r2SCAN molecular dynamics predicts that the recoil ejection of HfF from the surface of fluorinated monoclinic HfO2(001), with 7.6 bridging F per nm², then modified (added HF: 0.9 per nm²) (one trajectory at 0 K in a 1.06 nm² cell, HfF recoiling as a unit along the outward normal with 14.12 eV, having 4 Hf-O and 2 Hf-F bonds to the surface and its Hf 1.74 Å under the highest atom) (remark: may be off, as the trajectory didn't conserve energy well) has a ΔE_pot(t = 14.8 fs) of 1.24 eV, a ΔE_pot(t = 29.8 fs) of 2.41 eV, a ΔE_pot(t = 46.3 fs) of 3.90 eV, a ΔE_pot(t = 64.3 fs) of 5.87 eV, a ΔE_pot(t = 88.3 fs) of 7.20 eV and a ΔE_pot(t = 119.8 fs) of 8.28 eV.